At the DFT-LDA level, the (111) surface plane of caesium hexachlorogermanate in Fm-3m, no. 225 (film thickness 22.8 Å) shows an ionization potential (IP) of 6.67 eV.

At the DFT (PBE) level, the (11-20) surface plane of ordered Cd0.25Hg0.25Zn0.5S in P3m1, no. 156 (film thickness 5.9 Å) shows an ionization potential (IP) of 6.01 eV.

At the PW91 level, the (010) surface plane of Be3MgO4 in Cm, no. 8 (film thickness 5.7 Å) shows an ionization potential (IP) of 6.07 eV.

At the r2SCAN+D4 level, a 2D form of AsBiSeTe2 in R3m, no. 160 (2L) (remark: doubtful) shows an ionization potential (IP) of 5.16 eV.